Computed values

## Sc4O4TeS2 in Amm2
r2SCAN results
magnetic moment: 0.00 μ_B/atom

## Zn2Pt3O8 in C2/m
r2SCAN+U results
magnetic moment: 0.00 μ_B/atom